First-principles data

WUC2 (space group Pnma, no. 62) was studied in DFT (r2SCAN), where its band centre from the Fermi level (filled shells, C 2p) equals -3.73 eV.

Within DFT (r2SCAN), LaNi5Zn7 (space group Imm2) is found to have an electrons per atom (filled shells, Zn 3d) of 10 and a band centre from the Fermi level (filled shells, Zn 3d) of -7.54 eV.

Within DFT (r2SCAN), AgNa2RbF8 (space group P-1, no. 2) is found to have an electrons per atom (filled shells, Rb 4p) of 6.0, a band centre from the valence band top (filled shells, Rb 4p) of -7.45 eV, an electrons per atom (filled shells, Ag 4d) of 8.6, a band centre from the valence band top (filled shells, Ag 4d) of -4.79 eV, an electrons per atom (filled shells, F 2p) of 5.6 and a band centre from the valence band top (filled shells, F 2p) of -2.30 eV.

Cu4Y3Si2 (space group P-62m, no. 189) was studied in DFT (r2SCAN), where its field gradient Vzz (Y) equals 4.61 ×10²¹ V/m², its field gradient's asymmetry (Y) equals 0.76, its field gradient Vzz (Si) equals -3.94 ×10²¹ V/m² and its field gradient's asymmetry (Si) equals 0.00.

Within DFT (r2SCAN), InIr2Ba2 (space group C2/c, no. 15) is found to have an interband ε2 (3 eV) of 14 and an interband ε2 (5 eV) of 5.3.

MnCaSrSe3 (space group Cmcm, no. 63) was studied in r2SCAN+rVV10, where its magnetic moment equals 0.00 μB per atom.

Within DFT (r2SCAN), Sc6RuPt5 (space group Cmmm) is found to have a mean Bader basin volume (Sc) of 10.0 Å³, a mean Bader basin volume (Ru) of 22.8 Å³ and a mean Bader basin volume (Pt) of 25.3 Å³.

Within DFT (r2SCAN), MgRuIrSb (space group F-43m) is found to have a unscreened plasma energy of free electrons of 2.37 eV, a lowest plasmon of 19.45 eV, a sunlight absorbed by an opaque piece of 47 %, a daylight through a 10 nm film of 24 % and a mean interband ε2 from 800 to 2500 nm of 38.

AuNiSr2N (space group P4/mmm, no. 123) was studied in DFT (r2SCAN), where its calculated band gap with spin-orbit coupling equals 0.00 eV.

AuK4O4 (space group I4/m, no. 87) was studied in DFT (r2SCAN), where its mean Bader charge (K) equals 0.82 e, its mean Bader charge (Au) equals 1.09 e and its mean Bader charge (O) equals -1.09 e.

Within DFT (r2SCAN), Pd4AuSe8 (space group F-43m) (remark: metallic, and in good metals electrons carry most of the heat) is found to have a bulk over shear modulus of 3.78, a longitudinal sound speed of 3.37 km/s, a transverse sound speed of 1.49 km/s, a mean sound speed of 1.68 km/s, a Debye temperature of 176 K and a minimum lattice thermal conductivity of 0.44 W/(m K).

DyGdS2Cl2 (space group Pmm2, no. 25) was studied in r2SCAN+rVV10 shifted to the HSE06 gap, where its refractive index at long wavelengths equals 2.11, its electronic permittivity equals 4.44, its refractive index at 589 nm equals 2.19, its birefringence at long wavelengths equals 0.178, its birefringence at 589 nm equals 0.224 and its Abbe number equals 18.

Ru2YLaSi4 (space group Pm, no. 6) was studied in DFT (r2SCAN), where its reflectance (450 nm) equals 43 %, its reflectance (550 nm) equals 44 %, its reflectance (633 nm) equals 42 % and its reflectance (650 nm) equals 41 %.

Within r2SCAN+rVV10, C3H16As2N2O8 (space group C2/c, no. 15) is found to have a mean Bader charge (C) of 0.20 e, a mean Bader charge (H) of 0.38 e, a mean Bader charge (As) of 2.82 e, a mean Bader charge (O) of -1.24 e and a mean Bader charge (N) of -1.17 e.

Within r2SCAN+rVV10, SbKrF7 (space group P21/c, no. 14) is found to have a nearest neighbours (Kr–F) of 1.80 Å and a nearest neighbours (Sb–F) of 1.87 Å.

Within DFT (r2SCAN), ZnLa2P4 (space group P-4m2, no. 115) is found to have a formation energy of -1.02 eV per atom.

Within DFT (r2SCAN), RuNaP2O7 (space group C2, no. 5) is found to have an effective density of valence states at 300 K of 8.6e+19 per cm³, a distance to the next valence band of its spin of 0.38 eV and a distance to the valence top of the other spin of 0.34 eV.

Ca2Y3Pt4 (space group P21/c) was studied in DFT (r2SCAN), where its states at the Fermi level per eV per atom of its element (Ca 3d) equals 0.25, its states at the Fermi level per eV per atom of its element (Y 4d) equals 0.73 and its states at the Fermi level per eV per atom of its element (Pt 5d) equals 0.12.

Within r2SCAN+rVV10, HgFr2Se (space group Fm-3m, no. 225) is found to have an electron density of states mass of 1.1 m_e, an effective density of conduction states at 300 K of 2.8e+19 per cm³, a distance to the next conduction band of 1.31 eV, a hole mass of 2.4 m_e, a hole density of states mass of 11 m_e and an effective density of valence states at 300 K of 9.7e+20 per cm³.

Na2CsSi17 (space group Fd-3m, no. 227) was studied in DFT (r2SCAN), where its interband ε2 (0.5 eV) equals 53, its interband ε2 (0.75 eV) equals 22, its interband ε2 (1 eV) equals 10, its interband ε2 (1.25 eV) equals 3.8, its interband ε2 (1.5 eV) equals 3.0 and its interband ε2 (2 eV) equals 1.5.

C3H9NO3S (space group P212121, no. 19) was studied in r2SCAN+rVV10, where its hole mass (along c) equals 2.7 m_e.

Within DFT (r2SCAN), Ir2SrSb2 (space group C2/m, no. 12) is found to have an interband ε2 (0.5 eV) of 22, an interband ε2 (0.75 eV) of 19, an interband ε2 (1 eV) of 16, an interband ε2 (1.25 eV) of 13, an interband ε2 (1.5 eV) of 12 and an interband ε2 (2 eV) of 16.

Within r2SCAN+U, MgMn4O8 (space group P-1) is found to have a mean Bader basin volume (Mg) of 4.8 Å³, a mean Bader basin volume (Mn) of 7.4 Å³ and a mean Bader basin volume (O) of 13.7 Å³.

Within r2SCAN shifted to the HSE06 gap, Pb2ZnCdCs4 (space group C2/m, no. 12) is found to have a refractive index at long wavelengths of 3.35, an electronic permittivity of 11.2, a refractive index at 589 nm of 3.29, a birefringence at long wavelengths of 0.753, a birefringence at 589 nm of 1.418 and an onset of direct absorption at 1 per μm of 0.94 eV.